Simulation summary

Task: estimate the r2SCAN+rVV10 result for polar orthorhombic (Pca21) ZrO2 with La on 3.12% of the cation sites and V on 3.12% of the cation sites (stress-free, one quasi-random Zr30LaVO64 cell, single domain, axis 1 the long one and 3 along the polarization as counted from fluorite) (remark: not checked against measurements).
Answer: elastic stiffness C11 305 GPa, elastic stiffness C22 365 GPa, elastic stiffness C33 356 GPa, elastic stiffness C23 123 GPa, elastic stiffness C13 92 GPa and elastic stiffness C12 119 GPa

Task: estimate the DD-r2SCAN result for Al on Si's site next to interstitial F in 4H-SiC [P63mc] (on the hexagonal site of Si, net spin 0 μB at charge 0 and 1 μB at charge -1, in a metastable form at charge 0) (remark: a lower electronic state was found; one charge is never the lowest (negative U); one vibration describes it poorly; such values missed their lab check).
Answer: Huang–Rhys factor on the q = 0 potential energy surface, starting from the q = -1 structure 52, effective vibrational quantum ħΩ at charge 0 along the generalized coordinate Q between charge states 0 and -1 34 meV and effective vibrational quantum ħΩ at charge -1 along the generalized coordinate Q between charge states 0 and -1 43 meV

Task: estimate the HISS result for substitutional manganese on the aluminum site in rhombohedral perovskite lanthanum aluminium oxide (net spin 3 μB at charge +1 and 4 μB at charge 0) (remark: a lower electronic state was found; the carrier changes its orbital on the way; from an extrapolated curve; such barriers missed their lab check, and real ones can be far lower).
Answer: classical electron capture barrier at charge +1 from the configuration coordinate diagram 0.59 eV

Task: estimate the r2SCAN+rVV10 result for the ligand transfer O* + MoF6 → O-MoF5* + F*, which hands F to a top Y atom (originally bonded to 5 O) on bare bixbyite Y2O3(111) (1.94 nm² cell).
Answer: Bader charge on the reacting Y atom in the transition state 2.23 e, Bader charge on the reacting O atom in the transition state -0.94 e, Bader charge on the reacting Mo atom in the transition state 3.06 e and Bader charge on the reacting F atom in the transition state -0.83 e

Task: estimate the rev-vdW-DF2 result for Al(CH2CHCH2)I* → AlI* + CH2CHCH2* on Al-terminated Ni2Al3(10-11).
Answer: breaking Al-C bond distance at the TS 3.06 Å, rigid-slab imaginary frequency at the first-order saddle point, given as a positive number 31 cm⁻¹ and zero-point energy contribution to the forward activation barrier 0.01 eV

Q: What does RPBE-D3//r2SCAN+rVV10 give for SiHCl3 adsorbed on hydroxylated bixbyite In2O3(111), with 3.4 bridging OH per nm² (coverage 0.56 per nm², reacted: split into SiCl3 (on O) and H (on O), 1 Si-H bond opened) (remark: not checked against measurements; electrons probably enter the slab's conduction band, so it's sensitive to the cell and method; other products may be lower)?
A: The reactive adsorption energy relative to the gas-phase molecule (negative = exothermic) is -1.69 eV.

Q: What does DFT-LDA give for polar orthorhombic (Pca21) HfO2 with Al on 6.25% of the cation sites and Mo on 3.12% of the cation sites (stress-free, one quasi-random Hf29Al2MoO64 cell, uniform polarization reversal with the polar and spacer layers swapping roles) (remark: not checked against measurements)?
A: The polarisation switching barrier is 89.8 meV per formula unit, the energy of the polarization-reversed state with respect to the starting state, for a fixed dopant arrangement is 11.0 meV per formula unit and the P_s along c (ΔP/2) is 52.1 μC/cm2.

Task: estimate the transition-state theory on RPBE with r2SCAN+rVV10's prefactor result for a single Ag adatom at an A step (with a square microfacet) of Zn(0001) (remark: the same calculation in r2SCAN+rVV10 missed its lab check on barriers; only a scale, as the barrier is under 3 kT).
Answer: terrace site-to-site jump frequency per path at 25 °C 4.1e+11 s⁻¹, terrace site-to-site jump frequency per path at 100 °C 5.2e+11 s⁻¹, terrace site-to-site jump frequency per path at 250 °C 6.8e+11 s⁻¹ and terrace site-to-site jump frequency per path at 400 °C 7.9e+11 s⁻¹

Q: What does r²SCAN give for an O atom (bonded to 3 In and 1 Zn; 3.80 Å from the defect) at an O vacancy with one H 3.7 Å away (charge +1; as H on metal; the missing O was bonded to 3 In and 1 Zn; the metals nearest to the vacant site are Zn at 1.6 Å, In at 2.1 Å, In at 2.6 Å, Zn at 3.0 Å and In at 3.0 Å) in amorphous In-Ga-Zn oxide (In:Ga:Zn = 5:1:3) (remark: not checked against measurements; a learned potential made the glass; without the cell's charged background, about 0.2 eV higher per unit of positive charge; with the core hole its sign may differ)?
A: The initial-state ΔBE(O 1s) vs. the O mean in the defect-free film is -0.32 eV and the initial-state ΔBE(O 1s) vs. the same atom without the defect is -0.17 eV.

Q: What does rev-vdW-DF2 give for the TS for N penetration into the Co/Si-terminated CoSi(100) surface (1.3 N atoms/nm², between its most stable site on the surface and that up to 2.15 Å deep)?
A: The maximum displacement of the host atoms is 0.51 Å and the host strain energy E_strain is 1.93 eV.

Q: What does harmonic transition-state theory on optB88-vdW//rev-vdW-DF2 give for the reaction AlH3(N(CH3)3)* → AlH2(N(CH3)3)* + H* on Al/Rh-terminated RhAl(110) precovered with 15.8 Al per nm² (1.01 nm² cell) (remark: the same calculation in rev-vdW-DF2 missed its lab check on clean surfaces' barriers; the barrier may be too high, as the path starts above the reactants' lowest state; the surface itself rearranges; may be too fast, as any rise to the separated fragments isn't counted)?
A: The log10 of the reactive sticking coefficient at 300 °C is 0.0.

Q: What does PBE0-D3(BJ)//ωB97X-D3(BJ) give for the gas-phase dissociation MnCp(CO)(OH2) → MnCp(OH2) + CO (remark: not checked against measurements; a ground state's spin is unsure)?
A: The dissociation energy at 0 K is 1.17 eV.